Calculated properties

SevenNet-l3i5+D3(BJ) (machine-learned potential) gives AlInO3 (R32, rhombohedral) a Hill shear modulus of 87.49 GPa, an isotropic Young's modulus in the Voigt–Reuss–Hill (VRH) scheme of 228.6 GPa, an elastic tensor component C11 of 347.0 GPa, an elastic tensor component C12 of 172.0 GPa, an elastic tensor component C13 of 118.6 GPa and an elastic tensor component C33 of 282.8 GPa.

DFT-HSE06 predicts that a sheet of Zr2Sn2S5Se3 (remark: doubtful) has a CBM depth below vacuum of 6.04 eV.

HSE06@PBE gives the (11-20) facet of Ga2AlSb3 (P3m1, trigonal) (6.6 Å thick film) a CBM depth below vacuum of 4.41 eV.

DFT (LDA) gives a film with its surfaces parallel to the (001) planes of VO2 (ca. 7 Å thick, outermost vanadium exchanged for manganese) an electron work function of 5.07 eV.

PBE+D3(BJ) gives Be2ZnCdSe3Te (Pmm2) a conduction-band effective mass of 0.14 m₀.

PET-OMat-S (machine-learned potential) predicts that BaCuCoAs2 (I-4m2, tetragonal) has an elastic tensor component C44 of 33.28 GPa.

DFT-PBEsol predicts that the neutral La vacancy (V_La) in a sheet of LaCI (24-atom simulation cell, with respect to the elemental phases) has a formation energy of 4.75 eV.

PBE+D3(BJ) predicts that an ultrathin sheet of Hf2ZrTaSe8 (C2/m, monoclinic) (2-layer stack) has an average DOS within approximately ±0.2 eV of the Fermi level of 0.299 states/eV per atom.

HSE06@PBE gives the (100) facet of InGaN2 (Pmn2_1, orthorhombic) (6.8 Å thick film) a CBM depth below vacuum of 4.51 eV.

DFT (LDA) predicts that the (100) facet of TaSiAs (P4/nmm, tetragonal) (7.0 Å thick film) has an average DOS within approximately ±0.2 eV of the Fermi level of 0.628 states/eV per atom.

MEAM (force field) predicts that the (001) surface of Al (Fm-3m) (10.1 Å film) has a surface energy σ of 0.85 J/m^2. Experiment gives Al (Fm-3m) a mean surface energy of 1.08 J/m² (polycrystal).

DFT-PBEsol predicts that a Pb substitutional on Ag (Pb_Ag) in AgCuAl3 (P3m1, trigonal) (on 1 of 6 sublattice sites) (remark: doubtful) has a substitution energy of 1.30 eV.

DFT-PBE predicts that the (001) facet of Na4SnS4 (P-42_1c, tetragonal) (10.5 Å thick film) has a CBM depth below vacuum of 3.81 eV.

DFT-PBEsol gives Pd4Ni2Ge3 (Amm2, orthorhombic) a B0 of 185 GPa.

SCC-DFTB (tight binding) gives the (001) facet of Ag (Fm-3m, cubic) (12.2 Å thick film) a surface energy σ of 1.19 J/m^2. Measurements on Ag (Fm-3m) find a mean surface energy of 1.14 J/m² (crystal-vapour).

DFT (LDA) predicts that MgSnSTe (R3m) (remark: doubtful: the gap is so narrow that the bands may be crossed or inverted) has a theoretical Eg (direct) of 0.796 eV.

PET-OMat-S (machine-learned potential) predicts that Ni3Sn2Sb2 (C2/m, monoclinic) has an average volume per atom of 18.5 Å³/atom.

DFT-PBEsol gives Li8TiO6 (P6_3cm, hexagonal) a lattice parameter a of 5.524 angstrom and a lattice parameter c of 10.75 angstrom.

PBE+D3(BJ) gives a sheet of beta-InSe (P63/mmc) (3 layers) an IP of 5.52 eV.

MACE-MPA-0 (machine-learned potential) gives Ge3CSi4O16 (C2, monoclinic) a B0 of 28 GPa.

r²SCAN+D4 predicts that the (11-20) facet of GaAlP2 (P3m1, trigonal) (11.7 Å thick film) has a surface energy σ of 1.01 J/m^2.

DFT-PBEsol gives a neutral Ir-on-Mn antisite (Ir_Mn) in half-Heusler IrMnSb (F-43m, cubic) (24 atoms per supercell) an average DOS within approximately ±0.4 eV of the Fermi level of 0.490 states/eV per atom, a spin polarization near EF of 41.19 %, a net spin magnetic moment per cell of 24.56 Bohr magnetons and a largest local magnetic moment (spin contribution) of 3.417 Bohr magnetons.

SevenNet-l3i5 (machine-learned potential) predicts that Ta3Ge4Si2 (C222, orthorhombic) has a softest optical mode frequency at q = 0 (negative if unstable) of 101.4 cm^-1.

PW91 gives the (010) surface of HfZrN2 (C2/m) (6.5 Å film) an electron work function of 2.78 eV.